Calculated properties

## monoclinic CuInHfTe<sub>3</sub> (space group P2<sub>1</sub>/m)
r2SCAN+rVV10 results
average volume of copper atoms by Bader partitioning: 15.0 Å3
average volume of indium atoms by Bader partitioning: 28.8 Å3
average volume of hafnium atoms by Bader partitioning: 14.8 Å3
average volume of tellurium atoms by Bader partitioning: 36.6 Å3

## tetragonal Ti<sub>2</sub>CrB<sub>2</sub> (space group P4/mbm)
r2SCAN meta-GGA results
average volume of titanium atoms by Bader partitioning: 8.9 Å3
average volume of chromium atoms by Bader partitioning: 12.8 Å3
average volume of boron atoms by Bader partitioning: 11.6 Å3